Compound, Symmetry, Theory, Remark, Structural energy difference relative to the I4/mmm form [meV per atom]
niobium oxide (Nb2O5), Pmmn, DFT (PBE), doubtful: it includes the strain energy of another functional's geometry, -101.2
alpha-cristobalite SiO2, P41212, DFT (PBE), doubtful: it includes the strain energy of another functional's geometry, -39.11